DFT results

r²SCAN molecular dynamics predicts that the recoil ejection of SiBr3(SiH) from the surface of silicon (100) (clean p(2×2) asymmetric-dimer starting surface, HBr uptake 6.8 nm⁻²) (kick along the outward normal to the group SiBr3(SiH) as a whole, which has 2 Si-Si bonds to the surface and whose Si lies 3.10 Å below the highest atom, 1.18 nm² cell at 0 K) (remark: not checked against measurements) has an outward kinetic energy left to the SiBr3(SiH) once it has escaped (estimated after a recoil of 7.341 eV) of 0.08 eV and an outward kinetic energy left to the SiBr3(SiH) once it has escaped (estimated after a recoil of 7.745 eV) of 0.26 eV.